First-principles data

anatase TiO2/SnO2 (001) superlattice, repeat unit of 1 then 1 cation planes, zero applied stress, space group I-4m2, ideal anatase parent-cell axes, a ≤ b
functional: GGA-PBEsol
remark: the same calculation in PBEsol on the r2SCAN+rVV10 structure missed its lab check
optical relative permittivity parallel to a: 5.47
relative permittivity at optical frequencies for E ∥ b: 5.47
electronic (ion-clamped) permittivity along c: 5.12

perovskite modification of KTaO3, stress-free, space group Pm-3m, pseudocubic axes a ≤ b ≤ c
functional: r2SCAN+rVV10
remark: not checked against measurements; from finite fields, so perhaps 2-3% low
optical relative permittivity parallel to a: 4.87
relative permittivity at optical frequencies for E ∥ b: 4.88
electronic (ion-clamped) permittivity along c: 4.88

rutile-type TiO2 with 1 Sn substituted for Ti per 8 formula units, (101) epi layer, fully strained to SnO2, sp. gr. P1, a, b, c directions of the ideal rutile cell
functional: LDA
remark: the same calculation in PBEsol on the r2SCAN+rVV10 structure missed its lab check; for one orientation of the dopants
optical relative permittivity parallel to a: 6.22
relative permittivity at optical frequencies for E ∥ b: 6.18
electronic (ion-clamped) permittivity along c: 7.85

rutile-type TiO2–SiO2 superlattice with (110) interfaces, 2 and 1 cation planes in turn, stress-free, space group Cmmm, the ideal rutile cell's axes a ≤ b
functional: LDA
remark: the same calculation in PBEsol on the r2SCAN+rVV10 structure missed its lab check; functionals give different space groups
optical relative permittivity parallel to a: 6.01
relative permittivity at optical frequencies for E ∥ b: 6.01
electronic (ion-clamped) permittivity along c: 7.32

anatase (TiO2)_8 containing 1 substitutional Si at Ti positions, film orientation: (101), biaxial strain: 0%, space group: P-42m, axes: ideal anatase cell
functional: PBEsol on r2SCAN+rVV10 geometries
remark: this method missed its lab check
optical relative permittivity parallel to a: 6.41
relative permittivity at optical frequencies for E ∥ b: 6.41
electronic (ion-clamped) permittivity along c: 6.04

r-TiO2 (rutile phase), (101) film at -2% biaxial strain, space group P21/c, the ideal rutile cell's axes
functional: GGA-PBEsol
remark: the same calculation in PBEsol on the r2SCAN+rVV10 structure missed its lab check
optical relative permittivity parallel to a: 7.53
relative permittivity at optical frequencies for E ∥ b: 7.44
electronic (ion-clamped) permittivity along c: 8.74

perovskite modification of SrHfO3, (110)-oriented film under +2% biaxial strain, Pnma phase, pseudocubic axes with a ≤ b
functional: PBEsol on r2SCAN+rVV10 geometries
remark: this method missed its lab check
optical relative permittivity parallel to a: 4.44
relative permittivity at optical frequencies for E ∥ b: 4.44
electronic (ion-clamped) permittivity along c: 4.44

Al-doped rutile TiO2 with 2 Al replacing Ti and 2 interstitial H per 8 formula units, most stable ordering identified (P1), optimized at zero stress, undistorted rutile axes labeled so that a ≤ b
functional: PBEsol on r2SCAN+rVV10 geometries
remark: this method missed its lab check
optical relative permittivity parallel to a: 5.60
relative permittivity at optical frequencies for E ∥ b: 5.70
electronic (ion-clamped) permittivity along c: 6.68

perovskite cell of 4 SrTiO3 units with 1 of its titanium atoms replaced by zirconium, (001) film, +2% epitaxial strain, P1 structure, pseudocubic cell with a ≤ b
functional: GGA-PBEsol
remark: the same calculation in PBEsol on the r2SCAN+rVV10 structure missed its lab check; for one orientation of the dopants
optical relative permittivity parallel to a: 5.33
relative permittivity at optical frequencies for E ∥ b: 5.32
electronic (ion-clamped) permittivity along c: 5.51

defective SrHfO3 in the perovskite structure with 1 O vacancy and 1 Hf-site Ca per 8 f.u., minimum-energy configuration among those sampled, fully optimized, P1 symmetry, a ≤ b ≤ c in pseudocubic notation
functional: GGA-PBEsol
remark: the same calculation in PBEsol on the r2SCAN+rVV10 structure missed its lab check
optical relative permittivity parallel to a: 4.33
relative permittivity at optical frequencies for E ∥ b: 4.26
electronic (ion-clamped) permittivity along c: 4.30

layered Ruddlesden-Popper perovskite Ca2TiO4, (001) thin film, 0% biaxial epitaxial strain, Pbca symmetry, a ≤ b along the ideal Ruddlesden-Popper cell axes
functional: LDA
remark: the same calculation in PBEsol on the r2SCAN+rVV10 structure missed its lab check
optical relative permittivity parallel to a: 5.16
relative permittivity at optical frequencies for E ∥ b: 5.16
electronic (ion-clamped) permittivity along c: 4.83

defective CaTiO3 in the perovskite structure with 1 O vacancy and 2 Ti-site Al per 8 f.u., minimum-energy configuration among those sampled, fully optimized, P1 symmetry, a ≤ b ≤ c in pseudocubic notation
functional: GGA-PBEsol
remark: the same calculation in PBEsol on the r2SCAN+rVV10 structure missed its lab check
optical relative permittivity parallel to a: 5.47
relative permittivity at optical frequencies for E ∥ b: 5.51
electronic (ion-clamped) permittivity along c: 5.58

rutile TiO2 with 1 Be_Ti and 1 V_O per 8-f.u. cell, most stable ordering identified (P1), optimized at zero stress, undistorted rutile axes labeled so that a ≤ b
functional: GGA-PBEsol
remark: the same calculation in PBEsol on the r2SCAN+rVV10 structure missed its lab check
optical relative permittivity parallel to a: 5.86
relative permittivity at optical frequencies for E ∥ b: 5.85
electronic (ion-clamped) permittivity along c: 6.69

perovskite SrTiO3 with 1 Ti replaced by Al and 1 O by F in a supercell of 8 formula units, minimum-energy configuration among those sampled, fully optimized, P1 symmetry, a ≤ b ≤ c in pseudocubic notation
functional: LDA
remark: the same calculation in PBEsol on the r2SCAN+rVV10 structure missed its lab check
optical relative permittivity parallel to a: 5.82
relative permittivity at optical frequencies for E ∥ b: 5.84
electronic (ion-clamped) permittivity along c: 5.67

layered Ruddlesden-Popper perovskite Sr2ZrO4, (001) thin film, +2% in-plane biaxial strain, P42/ncm, ideal Ruddlesden-Popper setting with a ≤ b
functional: LDA
remark: the same calculation in PBEsol on the r2SCAN+rVV10 structure missed its lab check
optical relative permittivity parallel to a: 4.21
relative permittivity at optical frequencies for E ∥ b: 4.21
electronic (ion-clamped) permittivity along c: 4.14

(111)-oriented SrTiO3/SrZrO3 perovskite superlattice, 2 and 2 cation planes in turn, stress-free, space group Pc, pseudocubic axes a ≤ b ≤ c
functional: PBEsol on r2SCAN+rVV10 geometries
remark: this method missed its lab check
optical relative permittivity parallel to a: 5.38
relative permittivity at optical frequencies for E ∥ b: 5.40
electronic (ion-clamped) permittivity along c: 5.40

TiO2 in the rutile structure with In on 2 of the Ti sites and Cl on 2 of the O sites in 8 formula units, lowest arrangement found, stress-free, space group Imma, the ideal rutile cell's axes a ≤ b
functional: PBEsol on r2SCAN+rVV10 geometries
remark: this method missed its lab check
optical relative permittivity parallel to a: 6.17
relative permittivity at optical frequencies for E ∥ b: 6.17
electronic (ion-clamped) permittivity along c: 6.78

anatase TiO2 with 1 Ga for Ti and 1 interstitial Li in 8 formula units, lowest arrangement found, stress-free, space group P222, the ideal anatase cell's axes a ≤ b
functional: LDA
remark: the same calculation in PBEsol on the r2SCAN+rVV10 structure missed its lab check
optical relative permittivity parallel to a: 6.46
relative permittivity at optical frequencies for E ∥ b: 6.46
electronic (ion-clamped) permittivity along c: 5.87

layered Ruddlesden-Popper perovskite Sr3Zr2O7, (001) film at -2% biaxial strain, space group Cmc21, the ideal Ruddlesden-Popper cell's axes a ≤ b
functional: LDA
remark: the same calculation in PBEsol on the r2SCAN+rVV10 structure missed its lab check
optical relative permittivity parallel to a: 4.41
relative permittivity at optical frequencies for E ∥ b: 4.41
electronic (ion-clamped) permittivity along c: 4.36

perovskite modification of NaTaO3, (001)-oriented film under -2% biaxial strain, Pnma phase, pseudocubic axes with a ≤ b
functional: GGA-PBEsol
remark: the same calculation in PBEsol on the r2SCAN+rVV10 structure missed its lab check
optical relative permittivity parallel to a: 5.27
relative permittivity at optical frequencies for E ∥ b: 5.27
electronic (ion-clamped) permittivity along c: 5.31

perovskite SrTiO3 with 1 Ba for Sr in 4 formula units, (001) film clamped to the lattice of SrVO3, space group Cmm2, pseudocubic axes a ≤ b
functional: PBEsol on r2SCAN+rVV10 geometries
remark: this method missed its lab check; for one orientation of the dopants
optical relative permittivity parallel to a: 6.20
relative permittivity at optical frequencies for E ∥ b: 6.15
electronic (ion-clamped) permittivity along c: 5.39

(111)-oriented SrTiO3/SrZrO3 perovskite superlattice, alternating slabs of 1 and 3 cation planes, no applied stress, P21/c, pseudocubic basis (a ≤ b ≤ c)
functional: LDA
remark: the same calculation in PBEsol on the r2SCAN+rVV10 structure missed its lab check
optical relative permittivity parallel to a: 5.00
relative permittivity at optical frequencies for E ∥ b: 5.01
electronic (ion-clamped) permittivity along c: 5.01

perovskite cell of 4 SrTiO3 units with 3 of its strontium atoms replaced by barium, most stable of the arrangements considered, mechanically free, symmetry Pm, pseudocubic a, b, c from shortest to longest
functional: PBEsol on r2SCAN+rVV10 geometries
remark: this method missed its lab check; a lower form of the perovskite cell exists
optical relative permittivity parallel to a: 6.08
relative permittivity at optical frequencies for E ∥ b: 6.00
electronic (ion-clamped) permittivity along c: 6.00

anatase (TiO2)_8 containing 3 substitutional Si at Ti positions, single quasirandom supercell with P2 symmetry at zero stress, a ≤ b along the ideal anatase axes
functional: PBEsol on r2SCAN+rVV10 geometries
remark: this method missed its lab check
optical relative permittivity parallel to a: 5.48
relative permittivity at optical frequencies for E ∥ b: 5.48
electronic (ion-clamped) permittivity along c: 5.49